First-principles data

a-La18.18Si18.18O63.64, Pt_{i} / hybrid DFT (HSE06) (remark: this method missed its lab check; a learned potential made the glass) / standard deviation over sites of the vertical level above valence band (charge -1 to 0) 0.59 eV